According to r2SCAN+rVV10 with HSE06 band edges, a Zr atom occupying a Sn lattice site (ZrSn) in romarchite (tin monoxide) (atoms exchanged with reservoirs of the pure elements) (remark: an unsure finite-size correction; not checked against measurements) has an E$_{form}$ (E$_F$ at midgap) of -2.52 eV and a q minimizing the formation energy E$_f$(q) at E$_F$ = E$_g$/2 above the VBM of 1 e.
At the r2SCAN+rVV10 with HSE06 band edges level, Cl in an interstitial position (Cl$_\text{i}$) in hexagonal boron nitride (atoms exchanged with reservoirs of the pure elements) (remark: a lower state may be missing; not converged with the cell's size; not checked against measurements) shows an E$_{form}$ (E$_F$ at midgap) of 2.31 eV and a q minimizing the formation energy E$_f$(q) at E$_F$ = E$_g$/2 above the VBM of -1 e.
At the HSE level, Pt on C's site in 4H-SiC [P63mc] (on the 2a site with 4 Si neighbours at a mean 1.89 Å, with the pure elements as reservoirs) (remark: a hybrid suits this metal reservoir poorly; not checked against measurements) shows an E$_{form}$ (E$_F$ at midgap) of 3.94 eV, a q minimizing the formation energy E$_f$(q) at E$_F$ = E$_g$/2 above the VBM of 2 e, a defect formation energy of the +2 charge state for E$_F$ at the valence band edge of 0.80 eV, a defect formation energy of the +1 charge state for E$_F$ at the valence band edge of 2.83 eV, a defect formation energy of the 0 charge state for E$_F$ at the valence band edge of 5.07 eV and a defect formation energy of the -1 charge state for E$_F$ at the valence band edge of 8.19 eV.
At the HSE level, B on Be's site in wurtzite BeO [P63mc] (with the pure elements as reservoirs) (remark: not checked against measurements) shows an E$_{form}$ (E$_F$ at midgap) of 2.41 eV, a q minimizing the formation energy E$_f$(q) at E$_F$ = E$_g$/2 above the VBM of 1 e, a defect formation energy of the +1 charge state for E$_F$ at the valence band edge of -2.38 eV and a defect formation energy of the -1 charge state for E$_F$ at the valence band edge of 12.44 eV.